{"formula": "ordered Cd₀.₂Zn₀.₈O", "sg": "I4̄m2, #119", "case": "Zn-on-Cd antisite defect (Zn_Cd), optimal growth conditions for forming the defect", "xc": "r²SCAN with HSE06 band edges", "remark": "Its formation energy is below zero at every Fermi level, so either the crystal takes up this defect in bulk, or a competing phase that would limit it isn't listed", "defect formation energy with E_F halfway between the VBM and CBM [eV]": -0.23}
{"formula": "ordered Cd₀.₁₂₅Zn₀.₈₇₅Se", "sg": "F4̄3m, #216", "case": "Cd-on-Zn antisite defect (Cd_Zn), 4b (0.5 0.5 0.5), allowed μ_i giving the lowest defect E_form", "xc": "r²SCAN with HSE06 band edges", "defect formation energy with E_F halfway between the VBM and CBM [eV]": 0.00}
{"formula": "CuCdAlTe₃", "sg": "Cm, #8", "case": "Li-for-Cd substitution (Li_Cd), optimal growth conditions for forming the defect", "xc": "r²SCAN+rVV10 with HSE06 band edges", "defect formation energy with E_F halfway between the VBM and CBM [eV]": -0.19}
{"formula": "ordered W₀.₅Mo₀.₅SeS", "sg": "P6̄m2, #187", "case": "Cr-for-W substitution (Cr_W), optimal growth conditions for forming the defect", "xc": "r²SCAN+rVV10 with HSE06 band edges", "defect formation energy with E_F halfway between the VBM and CBM [eV]": 1.01}
{"formula": "Ag₂SiO₃", "sg": "P2₁2₁2₁, #19", "case": "vacant Ag site (Va_Ag), 4a site at x = 0.02, y = 0.09, z = 0.28, in equilibrium with the competing phases the host would decompose into", "xc": "r²SCAN with HSE06 band edges", "remark": "further charges may be stable", "defect formation energy with E_F halfway between the VBM and CBM [eV]": 0.75}
{"formula": "CaFe2O4-type SrY₂O₄", "case": "Pr-for-Y substitution (Pr_Y), 4c site (0.08, 0.25, 0.39), most favorable growth conditions for this defect", "xc": "r²SCAN with HSE06 band edges", "defect formation energy with E_F halfway between the VBM and CBM [eV]": 0.13}
{"formula": "ZnAlAsSe", "sg": "R3m", "case": "interstitial H, in the growth that favours it most", "xc": "r²SCAN with HSE06 band edges", "defect formation energy with E_F halfway between the VBM and CBM [eV]": 1.89}
{"formula": "Sr₂ZnP₂", "sg": "Cmc2₁, #36", "case": "P-on-Zn antisite defect (P_Zn), optimal growth conditions for forming the defect", "xc": "r²SCAN+rVV10 with HSE06 band edges", "remark": "further charges may be stable", "defect formation energy with E_F halfway between the VBM and CBM [eV]": 1.66}
{"formula": "BaSr₄Au₂O₈", "sg": "I4/mmm, #139", "case": "Ba-on-Sr antisite defect (Ba_Sr), optimal growth conditions for forming the defect", "xc": "r²SCAN with HSE06 band edges", "defect formation energy with E_F halfway between the VBM and CBM [eV]": 0.38}
{"formula": "CuSbS₃", "sg": "R3̄, #148", "case": "vacant S site (Va_S), optimal growth conditions for forming the defect", "xc": "r²SCAN+rVV10 with HSE06 band edges", "defect formation energy with E_F halfway between the VBM and CBM [eV]": 1.48}
{"formula": "B-Ta₂O₅", "case": "Ir-for-Ta substitution (Ir_Ta), optimal growth conditions for forming the defect", "xc": "r²SCAN with HSE06 band edges", "defect formation energy with E_F halfway between the VBM and CBM [eV]": 1.73}
{"formula": "Sr5Ga6O14", "sg": "P21/c", "case": "interstitial O, in the growth that favours it most", "xc": "r²SCAN with HSE06 band edges", "defect formation energy with E_F halfway between the VBM and CBM [eV]": 2.02}
{"formula": "YCuTeS", "sg": "P2₁/c, #14", "case": "N-for-Te substitution (N_Te), optimal growth conditions for forming the defect", "xc": "r²SCAN with HSE06 band edges", "defect formation energy with E_F halfway between the VBM and CBM [eV]": 2.53}
{"formula": "Ca₂Pt₃O₈", "sg": "R3̄m, #166", "case": "Pt-on-Ca antisite defect (Pt_Ca), reservoirs: phases into which the host would decompose", "xc": "r²SCAN with HSE06 band edges", "remark": "further charges may be stable", "defect formation energy with E_F halfway between the VBM and CBM [eV]": 1.91}
{"formula": "BaAuSF", "sg": "Cmme, #67", "case": "Eu-for-Ba substitution (Eu_Ba), optimal growth conditions for forming the defect", "xc": "r²SCAN with HSE06 band edges", "defect formation energy with E_F halfway between the VBM and CBM [eV]": 0.25}
{"formula": "SiS2", "sg": "P21/c", "case": "P on Si's site, in the growth that favours it most", "xc": "r²SCAN+rVV10 with HSE06 band edges", "defect formation energy with E_F halfway between the VBM and CBM [eV]": 0.69}